First-principles data

DFT-PBEsol predicts that orthorhombic ordered Mo₂Si₀.₅Ge₀.₅ (#26) has a density of states within about 0.4 eV of the Fermi energy of 0.809 states/eV per atom, an isotropic shear modulus μ (Hill approximation) of 59.23 GPa, an E_Hill of 163.5 GPa, a Poisson's ratio from the Hill-averaged bulk and shear moduli of 0.381, a speed of sound (longitudinal, polycrystalline) of 5.800 km s⁻¹ and a transverse wave speed c_T in a polycrystalline solid of 2.546 km s⁻¹.

DFT-r2SCAN gives Sc6WO12 (R-3) (+2.4% biaxial strain in the (0001) plane, other dimensions held) (remark: doubtful) a CBM effective mass of 4.93 mₑ.

DFT-r2SCAN predicts that orthorhombic Mn₃Pt₄Ni₄ (#71) (biaxially strained by -0.75% in the (001) plane) (remark: not the ground state) has a density of states within about 0.4 eV of the Fermi energy of 0.828 states/eV per atom, a spin polarisation of the electronic states near the Fermi level of -17.98 % and a maximum local spin moment of 3.780 Bohr magnetons.

HSE06+D3 predicts that orthorhombic oxalonitrile (#61) (biaxially strained by +2% in the (001) plane) has a calculated band-gap energy of 6.3 eV.

DFT-HSE06 predicts that orthorhombic Co₅CuIn₆ (#65) has a density of states within about 0.4 eV of the Fermi energy of 0.299 states/eV per atom, a spin polarisation of the electronic states near the Fermi level of -43.74 % and a maximum local spin moment of 1.783 Bohr magnetons.

DFT (LDA) predicts that cubic zinc polonide (#216) has a speed of sound (longitudinal, polycrystalline) of 3.053 km s⁻¹, a transverse wave speed c_T in a polycrystalline solid of 1.517 km s⁻¹ and a Debye temperature Θ_D from the average sound velocity of 161.7 K.

HISS gives orthorhombic Be₈Ta₃Ti (#69) a density of states within about 0.4 eV of the Fermi energy of 0.249 states/eV per atom.

DFT-HSE06 predicts that monoclinic potassium tetrachloroplumbate(II) (#12) (biaxially strained by -0.8% in the (001) plane) has a longest Cl bond length in the first coordination shell of 3.312 Å and an out-of-plane strain normal to (001) of 0.632 %.

MACE-MPA-0 (machine-learned potential) predicts that cubic NaAg₃HfTe₄ (#215) has a speed of sound (longitudinal, polycrystalline) of 2.385 km s⁻¹, a transverse wave speed c_T in a polycrystalline solid of 0.900 km s⁻¹ and a Debye temperature Θ_D from the average sound velocity of 94.07 K.

DFT-HSE06 gives orthorhombic YSc₂BN₄ (#47) a calculated minimum direct energy gap of 1.222 eV.

DFT-HSE06 gives Hg2ZnTe3 (Immm) (remark: doubtful: it includes the strain energy of another functional's geometry) a formation energy of -0.1 eV/atom.

DFT-PBEsol predicts that Eu2Pd2Ag (C2/c) has a mean distance between the europium site and the 15 closest atoms of 3.353 Å.

DFT-PBEsol gives orthorhombic CsCaClBr₂ (#63) (remark: without LO-TO splitting) an ω_max(Γ) of 224 cm-1.

SevenNet-0+D3(BJ) (machine-learned potential) predicts that orthorhombic SPF₃ (#62) (remark: doubtful: it relaxed to a cell whose proportions differ from the given one's by over 8%) has an isotropic shear modulus μ (Hill approximation) of 6.02 GPa, an E_Hill of 15.41 GPa and a Poisson's ratio from the Hill-averaged bulk and shear moduli of 0.280.

DFT-r2SCAN gives orthorhombic Ag₂TiS₃ (#36) a ρ_calc of 4.437 g/cm3, a mean distance to the closest neighbouring atom of 2.333 Å, a cell parameter a of 11.58 Å, a b-axis length of 6.863 Å, a cell parameter along the c axis of 6.776 Å and a mean distance between the titanium site and the 4 closest atoms of 2.289 Å.

DFT-HSE06 gives monoclinic LaInCuTeSe₂ (#6) a calculated band-gap energy of 0.0 eV.

DFT-r2SCAN predicts that tetragonal Pb₂CdSnS₄ (#99) has a formation energy of -0.6 eV/atom.

DFT-HSE06 predicts that tetragonal Ga₂S₂Te (#109) (uniaxial ε_[100] = +1%, ε_⊥ = 0) has a calculated band-gap energy of 3.1 eV.

r²SCAN+D3(BJ) predicts that triclinic C₁₆H₁₄IN₃S₂ (#1) has a ρ_calc of 1.813 g/cm3, a mean distance to the closest neighbouring atom of 1.219 Å, a cell parameter a of 4.012 Å, a b-axis length of 7.761 Å, a cell parameter along the c axis of 13.10 Å and a mean distance between the sulfur site and the 2 closest atoms of 1.773 Å.

PBEsol+DMFT gives rhombohedral molybdenum(IV) selenide (#166) (constrained to the SnSe₂ lattice) a largest screened d-shell local moment in the paramagnetic phase of 1.646 Bohr magnetons, a highest instantaneous on-site magnetic moment of the d electrons of 2.370 Bohr magnetons and a quasiparticle mass enhancement factor m*/m_b of 2.912.

PET-OMat-S (machine-learned potential) gives tetragonal ordered Si₀.₅Ge₀.₅ (#115) (biaxially strained by +1.5% in the (100) plane) an atomic volume of 22 Å³/atom.

SCAN+rVV10 predicts that monoclinic VNi₂Si (#11) (P = 20 GPa) has a density of states within about 0.2 eV of the Fermi energy of 0.565 states/eV per atom.

DFT (LDA) predicts that tetragonal LiAg₄Zn₄ (#139) has a density of states within about 0.2 eV of the Fermi energy of 0.260 states/eV per atom.

rVV10 predicts that monoclinic C₆H₇N₃O₃ (#14) (biaxially strained by -0.8% in the (001) plane) has a strain-induced change in total energy of 0.137 meV atom⁻¹ and an average in-plane stress (σ_xx + σ_yy)/2 (tensile > 0) of -0.306 GPa.

DFT-PBEsol predicts that cubic ZnRh₇ (#225) (remark: doubtful) has a density of states within about 0.2 eV of the Fermi energy of 1.171 states/eV per atom.

MACE-MPA-0 (machine-learned potential) gives orthorhombic CoPtPd₂ (#47) an incompressibility of 191 GPa.

WC predicts that Sr5Ba (P4/mmm) (on the lattice of Sr5Ca) has a calculated band-gap energy of 0.0 eV.

EAM (force field) gives tetragonal CoPt₂Pd (#123) an isotropic shear modulus μ (Hill approximation) of 64.49 GPa, an E_Hill of 178.3 GPa, an elastic stiffness coefficient c11 of 365.8 GPa, an elastic stiffness coefficient c12 of 188.3 GPa, an elastic stiffness coefficient c13 of 225.2 GPa and an elastic stiffness coefficient c33 of 273.3 GPa.

DFT-PBEsol predicts that CsCl-type cobalt monosilicide (uniaxial strain ∥ [111]: +0.5%) has a density of states within about 0.2 eV of the Fermi energy of 0.901 states/eV per atom, an average electron speed at the Fermi level of 2.450 10⁵ m/s, a spin polarisation of the electronic states near the Fermi level of -54.38 %, a maximum local spin moment of 0.474 Bohr magnetons, a strain-induced change in total energy of 0.159 meV atom⁻¹ and a uniaxial stress (tension positive) of 1.042 GPa.

WC predicts that trigonal BaZn₂Bi₂ (#164) has a density of states within about 0.2 eV of the Fermi energy of 0.092 states/eV per atom.

DFT-r2SCAN predicts that tetragonal HfFe₄Zn₂Ge (#123) has a ρ_calc of 9.273 g/cm3, a mean distance to the closest neighbouring atom of 2.551 Å, a cell parameter a of 4.354 Å, a cell parameter along the c axis of 5.717 Å and a mean distance between the iron site and the 14 closest atoms of 2.779 Å.

EAM (force field) predicts that tetragonal Ta₇Mo (#123) (biaxially strained by +1% in the (001) plane) has an atomic volume of 18 Å³/atom.